Calculated properties

| compound | system | functional | remark | ¹⁷O quadrupolar coupling constant C_Q [MHz] |
|---|---|---|---|---|
| amorphous InGaZnO4 quenched at 3 K/ps | O atom (bonded to 3 Ga; 3.14 Å from the defect) at an O vacancy holding one H (charge -1; as H on metal; the missing O was bonded to 2 In and 1 Zn; nearest metals In at 1.8 Å, In at 1.8 Å, Zn at 2.0 Å, Ga at 3.0 Å and Ga at 3.4 Å) | HSE06 on r2SCAN geometries | such values missed their lab check; a learned potential made the glass; metals trap two of the electrons, and in HSE06 such forms are almost never as stable as charge +1 | 6.45 |